We ran DFT-LDA on rhombohedral Al$_{3}$AsN$_{2}$ (R32) (remark: doubtful: it includes the strain energy of another functional's geometry) and found that its E$_{form}$ is -0.69 eV per atom.

We ran PET-MAD-S 1.6 (machine-learned potential) on orthorhombic HgSe$_{3}$Sn$_{3}$Te (Amm2) and found that its E$_{form}$ is -0.32 eV per atom.